DFT results

We ran r2SCAN+rVV10 on a single Cu adatom on W(110) with Ir in a quarter of its top layer (remark: not checked against measurements; the added element's arrangement is assumed) and found that its adatom migration barrier for hopping in the most favourable direction is 0.421 eV.
We ran r2SCAN+rVV10 on a single Mo atom adsorbed on a pseudomorphic Cu bilayer on Ir(111) (remark: not checked against measurements; the adatom is metastable, as it's lower once it enters or rearranges the surface; functionals disagree on its spin; the added element's arrangement is assumed) and found that its adatom migration barrier for hopping in the most favourable direction is 0.046 eV.
We ran r2SCAN+rVV10 on a Mo monomer on Cu(110) (remark: this method missed its lab check on barriers; the adatom is metastable, as it's lower once it enters or rearranges the surface; functionals disagree on its spin) and found that its adatom migration barrier for hopping in the most favourable direction is 0.151 eV, its adatom migration barrier for hopping in the second most favourable direction is 1.277 eV and its barrier for replacement of a surface-layer atom by the adatom (exchange process) is 0.234 eV.
When a single Mo adatom on Ru(0001) with Ir in a quarter of its top layer is calculated with PBEsol (remark: not checked against measurements; the added element's arrangement is assumed), the adatom migration barrier for hopping in the most favourable direction is 0.655 eV.